Simulation summary

defect complex V_O + 2 F near the heterointerface of an amorphous HfO2 film on amorphous InGaZnO4 (depth in a-InGaZnO4 = 2.0 Å, relative to interface 2) was studied in r²SCAN (remark: one site in one model; not checked against measurements), where its binding energy (positive if bound) relative to 2 free F atoms (charge 0 before and after) equals 9.44 eV.
Within HSE, V_O + 2 F near the m-HfO2(001)/a-SiO2 interface (1.5 Å from interface 1, on the monoclinic HfO2 side) (remark: one site in one model; a lower state of another sort isn't counted; not checked against measurements) is found to have a binding energy (positive if bound) relative to 2 free F atoms (Fermi level at the VBM of monoclinic HfO2) of 4.87 eV and a binding energy (positive if bound) relative to 2 free F atoms (Fermi level at mid-gap of monoclinic HfO2) of 10.55 eV.
Within HISS, a missing oxygen atom with 2 added fluorine atoms near the GaN(0001)/HfO2 interface (0.8 Å into amorphous HfO2 from interface 1 (Ga face, (0001), of GaN)) (remark: one site in one model; includes a wider rearrangement of the stack; a lower structure may be missing; not checked against measurements) is found to have a binding energy (positive if bound) relative to 2 free F atoms (Fermi level at the VBM of GaN) of 6.10 eV and a binding energy (positive if bound) relative to 2 free F atoms (Fermi level at mid-gap of GaN) of 10.15 eV.
Within HISS, an S-vacancy–2F complex near the interface of an amorphous HfO2 overlayer on monolayer MoS2 (at a depth of 1.5 Å in single-layer MoS2 from interface 1) (remark: one site in one model; a nearby site is lower; a lower state of another sort isn't counted; a broken-symmetry spin state; not checked against measurements) is found to have a binding energy (positive if bound) relative to 2 free F atoms (charge -1 before and after) of 8.17 eV.